Calculated properties

Task: estimate the DFT-PBEsol result for B2 RuAl in Pm-3m, No. 221 (-2.25% biaxial strain in the (111) plane, other dimensions held).
Answer: average nearest-neighbor distance ⟨d_NN⟩ 2.526 angstrom, smallest first-neighbour distance of aluminum 2.526 angstrom and longest Al bond length in the first coordination shell 2.577 angstrom